Compound; Space group; Theory; Result
orthorhombic ZnY2BaO5; Pnma, orthorhombic; HSE06; formation energy from the elements -2.99 eV/atom
monoclinic LaBaF5; C2/c, monoclinic; TASK; excess of the minimum direct energy gap over E_g (DFT, TASK functional) 0.03 eV